Calculated properties

Q: What does unimolecular rate theory on ωB97M(2)//PBE0-D3(BJ) give for gaseous Al(C2H5)Cl2 (10 Pa in 100 Pa N2) (remark: the same calculation in ωB97M-V missed its lab check on main-group rates)?
A: The log10 of the total unimolecular decomposition rate constant in s⁻¹ at 100 °C, one-step channels is -10.4, the log10 of the total unimolecular decomposition rate constant in s⁻¹ at 200 °C, one-step channels is -5.6, the log10 of the total unimolecular decomposition rate constant in s⁻¹ at 300 °C, one-step channels is -2.4, the log10 of the total unimolecular decomposition rate constant in s⁻¹ at 400 °C, one-step channels is -0.1 and the temperature where the summed rate of all one-step unimolecular decomposition channels equals 0.01 s⁻¹ is 315 °C.

Task: estimate the unimolecular rate theory on ωB97M-V//PBE0-D3(BJ) result for gaseous SiH3I (10 Pa in 100 Pa N2) (remark: this method missed its lab check on main-group rates).
Answer: log10 of the total unimolecular decomposition rate constant in s⁻¹ at 100 °C, one-step channels -21.6, log10 of the total unimolecular decomposition rate constant in s⁻¹ at 200 °C, one-step channels -14.5, log10 of the total unimolecular decomposition rate constant in s⁻¹ at 300 °C, one-step channels -9.8, log10 of the total unimolecular decomposition rate constant in s⁻¹ at 400 °C, one-step channels -6.6 and temperature where the summed rate of all one-step unimolecular decomposition channels equals 0.01 s⁻¹ 635 °C

Task: estimate the unimolecular rate theory on CCSD(T)//PBE0-D3(BJ) result for gaseous Al(CH3CH(CH2)CH3)2(acac) (10 Pa in 100 Pa of N2, acac: acetylacetonate) (remark: the same calculation in ωB97M-V missed its lab check on main-group rates).
Answer: log10 of the total unimolecular decomposition rate constant in s⁻¹ at 100 °C, one-step channels -15.7, log10 of the total unimolecular decomposition rate constant in s⁻¹ at 200 °C, one-step channels -9.5, log10 of the total unimolecular decomposition rate constant in s⁻¹ at 300 °C, one-step channels -5.5, log10 of the total unimolecular decomposition rate constant in s⁻¹ at 400 °C, one-step channels -2.4 and temperature where the summed rate of all one-step unimolecular decomposition channels equals 0.01 s⁻¹ 410 °C

Q: What does unimolecular rate theory on ωB97M-V//PBE0-D3(BJ) give for gaseous Hf(CH3O)(MeCp)2(CH3) (10 Pa in 100 Pa N2) (remark: this method missed its lab check on main-group rates)?
A: The log10 of the total unimolecular decomposition rate constant in s⁻¹ at 100 °C, one-step channels is -11.5, the log10 of the total unimolecular decomposition rate constant in s⁻¹ at 200 °C, one-step channels is -6.5, the log10 of the total unimolecular decomposition rate constant in s⁻¹ at 300 °C, one-step channels is -3.2, the log10 of the total unimolecular decomposition rate constant in s⁻¹ at 400 °C, one-step channels is -0.9 and the temperature where the summed rate of all one-step unimolecular decomposition channels equals 0.01 s⁻¹ is 350 °C.

Task: estimate the unimolecular rate theory on PBE0-D3(BJ) result for gaseous AlH2(Me-amd) (10 Pa in 100 Pa of N2, Me-amd: N,N'-dimethylacetamidinate) (remark: the same calculation in ωB97M-V missed its lab check on main-group rates).
Answer: log10 of the total unimolecular decomposition rate constant in s⁻¹ at 100 °C, one-step channels -17.3, log10 of the total unimolecular decomposition rate constant in s⁻¹ at 200 °C, one-step channels -11.2, log10 of the total unimolecular decomposition rate constant in s⁻¹ at 300 °C, one-step channels -7.1, log10 of the total unimolecular decomposition rate constant in s⁻¹ at 400 °C, one-step channels -4.2 and temperature where the summed rate of all one-step unimolecular decomposition channels equals 0.01 s⁻¹ 505 °C

Task: estimate the unimolecular rate theory on r2SCAN-D4//PBE0-D3(BJ) result for gaseous BH2Br (10 Pa in 100 Pa N2) (remark: the same calculation in ωB97M-V missed its lab check on main-group rates; the program warned about an electronic state).
Answer: log10 of the total unimolecular decomposition rate constant in s⁻¹ at 100 °C, one-step channels -39.3, log10 of the total unimolecular decomposition rate constant in s⁻¹ at 200 °C, one-step channels -28.6, log10 of the total unimolecular decomposition rate constant in s⁻¹ at 300 °C, one-step channels -21.7 and log10 of the total unimolecular decomposition rate constant in s⁻¹ at 400 °C, one-step channels -16.8

Q: What does unimolecular rate theory on ωB97M(2)//PBE0-D3(BJ) give for gaseous Zn(C2H5)Br (10 Pa in 100 Pa N2) (remark: the same calculation in ωB97M-V missed its lab check on main-group rates)?
A: The log10 of the total unimolecular decomposition rate constant in s⁻¹ at 100 °C, one-step channels is -17.8, the log10 of the total unimolecular decomposition rate constant in s⁻¹ at 200 °C, one-step channels is -11.2, the log10 of the total unimolecular decomposition rate constant in s⁻¹ at 300 °C, one-step channels is -7.0, the log10 of the total unimolecular decomposition rate constant in s⁻¹ at 400 °C, one-step channels is -3.9 and the temperature where the summed rate of all one-step unimolecular decomposition channels equals 0.01 s⁻¹ is 480 °C.

Task: estimate the unimolecular rate theory on r2SCAN-D4//PBE0-D3(BJ) result for gaseous cyclo[CH2CH2CH2CH2CH2CH2CHCH] (10 Pa in 100 Pa N2) (remark: the same calculation in ωB97M-V missed its lab check on main-group rates; faster routes may be missing).
Answer: log10 of the total unimolecular decomposition rate constant in s⁻¹ at 100 °C, one-step channels -20.8, log10 of the total unimolecular decomposition rate constant in s⁻¹ at 200 °C, one-step channels -13.7, log10 of the total unimolecular decomposition rate constant in s⁻¹ at 300 °C, one-step channels -9.0, log10 of the total unimolecular decomposition rate constant in s⁻¹ at 400 °C, one-step channels -5.7 and temperature where the summed rate of all one-step unimolecular decomposition channels equals 0.01 s⁻¹ 565 °C

Q: What does unimolecular rate theory on PBE0-D3(BJ) give for gaseous Al(N(CH3)2)Cl2 (10 Pa in 100 Pa N2) (remark: the same calculation in ωB97M-V missed its lab check on main-group rates)?
A: The log10 of the total unimolecular decomposition rate constant in s⁻¹ at 100 °C, one-step channels is -9.1, the log10 of the total unimolecular decomposition rate constant in s⁻¹ at 200 °C, one-step channels is -4.3, the log10 of the total unimolecular decomposition rate constant in s⁻¹ at 300 °C, one-step channels is -1.2, the log10 of the total unimolecular decomposition rate constant in s⁻¹ at 400 °C, one-step channels is 1.0 and the temperature where the summed rate of all one-step unimolecular decomposition channels equals 0.01 s⁻¹ is 270 °C.

Task: estimate the unimolecular rate theory on ωB97M-V//PBE0-D3(BJ) result for gaseous MoO2(acac)2 (10 Pa in 100 Pa of N2, acac: acetylacetonate) (remark: this method missed its lab check on main-group rates).
Answer: log10 of the total unimolecular decomposition rate constant in s⁻¹ at 100 °C, one-step channels -13.0, log10 of the total unimolecular decomposition rate constant in s⁻¹ at 200 °C, one-step channels -7.6, log10 of the total unimolecular decomposition rate constant in s⁻¹ at 300 °C, one-step channels -4.1, log10 of the total unimolecular decomposition rate constant in s⁻¹ at 400 °C, one-step channels -1.4 and temperature where the summed rate of all one-step unimolecular decomposition channels equals 0.01 s⁻¹ 375 °C